## SrPt2Al9 in P6/mmm
MACE-MPA-0 (machine-learned potential) results
minimum optical phonon frequency ω_min at the Γ point (imaginary modes negative): -80.03 cm-1

## CuGaAl in F4̄3m
DFT (LDA) results
minimum optical phonon frequency ω_min at the Γ point (imaginary modes negative): 195.9 cm-1